Task: estimate the DFT-PBEsol result for monoclinic SnCSi2O8 in C2 (-2.25% equibiaxial strain in (001)) (remark: doubtful).
Answer: hole conductivity effective mass (directional harmonic mean) 3.388 m0

Task: estimate the PET-OMat-S (machine-learned potential) result for orthorhombic NiTiSi4 in F222.
Answer: formation energy -0.21 eV per atom

Task: estimate the DFT-PBEsol result for rhombohedral Bi2Pd3S2 in R-3m.
Answer: density of electronic states g(E) within roughly 0.2 eV on either side of the Fermi level 0.448 states/eV per atom

Task: estimate the PBE+D3(BJ) result for trigonal ordered HfSe0.5Te1.5 in P3m1 (at a pressure of 6 GPa).
Answer: unit-cell parameter a 3.660 Å, lattice parameter c 12.79 Å, crystal density 9.163 g/cm^3, mean nearest-neighbor separation 2.771 Å and mean distance d_avg of the 6 nearest atoms from the Hf site 2.791 Å

Q: What does DFT-PBE give for Ga5P4As in R3m (remark: doubtful: it includes the strain energy of another functional's geometry)?
A: The formation energy is -0.42 eV per atom.

Task: estimate the MACE-MPA-0 (machine-learned potential) result for monoclinic IrTi3Si4 in Pm (+1% equibiaxial strain in (001)).
Answer: atomic volume 14.4 Å3/atom

Q: What does DFT-PBE give for trigonal GaIn2As3 in P3m1 (+4.5% equibiaxial strain in (0001)) (remark: without LO-TO splitting)?
A: The highest optical phonon frequency at Γ is 247 cm-1.

Task: estimate the DFT-r2SCAN result for orthorhombic GeSi2 in Imm2 (-0.8% equibiaxial strain in (001)).
Answer: min. optical phonon freq. at Γ (imag. as negative) 108.9 cm-1